{"formula": "AlN", "case": "Hf–N defect pair (Hf_Al–Nᵢ), defect charge of -2", "xc": "r2SCAN", "remark": "such values missed their lab check, which had only other elements", "initial-state Al 2p binding-energy shift from the perfect crystal (mean over 2 atoms 2.2 Å from the defect's centre) [eV]": -1.05, "initial-state Al 2p binding-energy shift from the perfect crystal (mean over 2 atoms 2.3 Å from the defect's centre) [eV]": -1.02, "initial-state Al 2p binding-energy shift from the perfect crystal (one atom 3.0 Å from the defect's centre) [eV]": -1.15, "initial-state Al 2p binding-energy shift from the perfect crystal (one atom 3.3 Å from the defect's centre) [eV]": -0.87, "initial-state Al 2p binding-energy shift from the perfect crystal (one atom 3.5 Å from the defect's centre) [eV]": -1.45, "initial-state Al 2p binding-energy shift from the perfect crystal (one atom 4.7 Å from the defect's centre) [eV]": -1.67}
{"formula": "AlAs", "case": "O–Si defect pair (O_As–Si_Al), defect charge of 0", "xc": "r2SCAN", "remark": "such values missed their lab check, which had only other elements; one k-point can split like atoms by about 0.3 eV", "initial-state Al 2p binding-energy shift from the perfect crystal (mean over 3 atoms 2.5 Å from the defect's centre) [eV]": 0.69}